Computed values

According to CCSD(T) with measured sublimation enthalpies, MoF6(g) + 3 SiH4(g) → Mo(s) + 3 SiF2(g) + 6 H2(g) has a reaction enthalpy at 298 K of -4.32 eV.